crystal	case	theory	remark	result
Cl interface diffusion at the Mo(110) ∥ TaN(0001) CSL interface (WC-type TaN, N termination)	15:14 surface unit cells, twist angle 0.4°, in-plane strain in TaN of 1.4% and -0.7%	RPBE	the same calculation in r2SCAN missed its lab check; an idealized interface	activation enthalpy of diffusion in the [-111] direction, including any defect formation enthalpy 3.77 eV; activation enthalpy of diffusion in the [1-12] direction, including any defect formation enthalpy 2.54 eV; minimum activation energy over directions, referenced to bulk diffusion -0.46 eV; ΔQ + E_seg for the direction of lowest activation energy, with ΔQ = Q_gb − Q_bulk -1.79 eV
F-terminated m-HfO2(-111) (18.3 F nm⁻²)	Cl atom (in a molecule with no bond to the surface; bonded to 2 F) of intact adsorbed ClF3, adsorbed at a surface density of 0.76 × 10¹⁴ per cm²	r2SCAN on r2SCAN+rVV10 geometries	the surface is metastable, as it has a lower form; partly dissociated, with a bond stretched by over 18%; a bond of the surface opens	ground-state partial charge on Cl from Bader analysis 1.41 e